Calculated properties

At the optB88-vdW level, a (110)-oriented surface of SrH4N2 [I4_1/amd] (9.6 Å slab) (remark: doubtful: it includes the strain energy of another functional's geometry) shows a surface energy of 0.45 J/m².
At the PET-OMAD-S+D3(BJ) (machine-learned potential) level, a (100)-oriented surface of Cd2Zn3S2Se3 [Imm2] (4.0 Å slab) shows a surface energy of 0.56 J/m².
At the TM level, a (100)-oriented surface of CoPdP [P4/nmm] (8.9 Å slab) (remark: doubtful: it includes the strain energy of another functional's geometry) shows a surface energy of 2.09 J/m².
At the SevenNet-l3i5 (machine-learned potential) level, a (111)-oriented surface of DyAl3 [Pm-3m] (7.3 Å slab) shows a surface energy of 1.00 J/m².
According to MACE-MPA-0 (machine-learned potential), a (11-20)-oriented surface of TiCrAlC [P-6m2] (4.4 Å slab) has a surface energy of 2.34 J/m².
At the r2SCAN+rVV10 level, the (110) surface of PbZrF6 [Cmme] (9.3 Å film) shows a surface energy of 0.54 J/m².
At the r2SCAN+SOC level, a (10-10)-oriented surface of YTaN2 [R-3m] (3.7 Å slab) (remark: doubtful: it includes the strain energy of another functional's geometry) shows a surface energy of 2.10 J/m².
At the DFT-r2SCAN level, a (10-10)-oriented surface of Ca3AgGa3Sn2 [P-62m] (6.3 Å slab) shows a surface energy of 0.86 J/m².
According to DFT-HSE06, a (110)-oriented surface of CaYCu2Ga4 [Amm2] (5.3 Å slab) (remark: doubtful: it includes the strain energy of another functional's geometry) has a surface energy of 1.25 J/m².
According to DFT-PBEsol, a (11-20)-oriented surface of BaGa2Ge2 [P-3m1] (10.8 Å slab) has a surface energy of 0.56 J/m².
According to DFT-r2SCAN, a (11-20)-oriented surface of ordered Mg0.8Cd0.2Te [R3m] (9.1 Å slab) has a surface energy of 0.36 J/m².
According to DFT (LDA), a (10-11)-oriented surface of Ir [R-3m] (11.7 Å slab) (remark: doubtful: it includes the strain energy of another functional's geometry) has a surface energy of 2.96 J/m².
At the DFT-PBEsol level, a (010)-oriented surface of SrSb2 [P2_1/m] (10.8 Å slab) shows a surface energy of 0.66 J/m².
At the DFT-HSE06 level, the (100) surface of HfPd4In3 [I4/mmm] (4.6 Å film) (remark: doubtful: it includes the strain energy of another functional's geometry) shows a surface energy of 1.08 J/m².
According to r2SCAN+SOC, a (001)-oriented surface of Hf2RuAu6 [C2/m] (6.2 Å slab) (remark: doubtful: it includes the strain energy of another functional's geometry) has a surface energy of 1.63 J/m².
According to r2SCAN+D3(BJ), a (010)-oriented surface of TaNb2Mo2Si10 [Fmmm] (8.0 Å slab) has a surface energy of 2.47 J/m².
At the DFT-HSE06 level, the (100) surface of V3W3Mo2 [Immm] (7.7 Å film) (remark: doubtful: it includes the strain energy of another functional's geometry) shows a surface energy of 3.76 J/m².
At the PET-OMat-S (machine-learned potential) level, a (110)-oriented surface of MgHf2Ir3 [P4/mmm] (8.9 Å slab) shows a surface energy of 1.74 J/m².
According to vdW-DF3-opt1, a (11-20)-oriented surface of TaNb2C2 [R-3m] (9.4 Å slab) (remark: doubtful: it includes the strain energy of another functional's geometry) has a surface energy of 3.51 J/m².
According to DFT-r2SCAN, the (11-20) surface of TaAl [P63/mmc] (8.7 Å film) has a surface energy of 2.27 J/m².
According to DFT-PBEsol, a (010)-oriented surface of ordered AgCl0.5Br0.5 [Fmm2] (11.8 Å slab) has a surface energy of 0.08 J/m².
At the PET-OMat-S (machine-learned potential) level, the (11-20) surface of CrNbCN [R3m] (7.6 Å film) shows a surface energy of 2.19 J/m².
At the DFT-r2SCAN level, a (11-20)-oriented surface of YCu3P2 [P-3m1] (3.9 Å slab) shows a surface energy of 1.05 J/m².
According to r2SCAN+D3(BJ)-ATM, a (001)-oriented surface of AuCu [I4_1/amd] (12.0 Å slab) has a surface energy of 1.47 J/m².